r2SCAN+D4 run on Sb2Te3 (R-3m), sheet, 2 layers finished: electron affinity = 4.2 eV
PBE run on CdIn2Se4 (cadmium indium selenide) (I-42m), (101)-oriented surface, film 10.4 angstroms in thickness finished: electron affinity = 4.5 eV